First-principles data

## indium oxide fluoride in Fddd, no. 70, (010) plane strained biaxially by +1.5%, remaining dimensions unchanged
HSE06@PBE results
computed band gap: 2.6 eV